At the DFT (LDA) level, RhTiLiGe in F-43m (cell parameters taken from LiHfRhGe) shows an electron effective mass of 0.81 m₀.
According to DFT (LDA), ordered SrSe0.4S0.4Te0.2 in Immm (remark: doubtful) has an electron effective mass of 0.40 m₀.
According to rev-vdW-DF2, Au2SiO3 in P2_1/m has an electron effective mass of 1.07 m₀.
At the DFT-PBEsol level, ZnSrGeSe4 in Ama2 shows an electron effective mass of 0.40 m₀.